Simulation summary

Mo2SeTe3 in P3m1, trigonal, Br_Te center (site 1 of 3), 1 out of 12 by DFT-LDA (remark: doubtful: it includes the strain energy of another functional's geometry) → substitution energy E_sub 0.2 eV